Simulation summary

ordered Mg0.2Cd0.2Zn0.6Se (11-20) surface (space group R3m), 8.2 Å slab by HSE06 hybrid DFT -> VBM depth below vacuum 6.47 eV
Hf5CN4 (space group R-3m), neutral point defect V_N (site 1 of 2), supercell size: 30 atoms, reference: pure elements by PW91 (remark: doubtful: it includes the strain energy of another functional's geometry) -> E_form 3.64 eV
LiSbTi2S6 (space group R3) by GGA-PBE -> calculated largest energy gap near the Fermi level 0.564 eV, calculated energy of the lowest unoccupied state relative to the highest occupied state 0.564 eV
ordered Cd0.5Zn0.5Te (space group P3m1) by DFT-LDA -> calculated largest energy gap near the Fermi level 0.593 eV, calculated energy of the lowest unoccupied state relative to the highest occupied state 0.593 eV
Al12Mo (001) surface (space group Im-3), 11.4 Å slab by GGA-PBE -> mean density of states in a window of roughly ±0.2 eV centred on EF 0.410 states/eV per atom
tetragonal lead(II) oxide, free-standing 2D crystal, layer count 2 by GGA-PBEsol -> CBM depth below vacuum 2.29 eV
Al8Cu4Lu (space group Immm), neutral point defect Al_Cu, supercell size: 26 atoms, reference: pure elements by r2SCAN meta-GGA (remark: doubtful: it includes the strain energy of another functional's geometry) -> E_form 1.27 eV
ordered GaAs0.75Sb0.25 (space group R3m) by r2SCAN meta-GGA -> unit-cell edge length a 4.095 angstrom, c-axis lattice parameter 40.11 angstrom